Computed values

The initial uptake of dichlorobis(cyclopentadienyl)hafnium with no inhibitor on TiN(111) having a complete layer of O at the next N positions with H on one O in three, as against amorphous SiO$_2$ with 4.1 OH/nm² (P$_{prec}$ = 10 Pa) was studied in transition-state theory on optB88-vdW//r2SCAN+rVV10 (no better than guessing on published processes) (remark: r2SCAN+rVV10 missed its lab check on sticking probabilities; first steps on ideal surfaces, not a film's selectivity; one patch of a glass that a learned potential made; the reference surface relaxed to a lower form; the slab has a lower form; this approach missed its lab check on selectivity; uptake on SiO2 may be too low; uptake on oxidised TiN may be too low), where its log₁₀ of the uptake-rate ratio of oxidized TiN to SiO$_2$ at 250 °C equals -7.3 and its log₁₀ of the uptake-rate ratio of oxidized TiN to SiO$_2$ at 350 °C equals -6.1.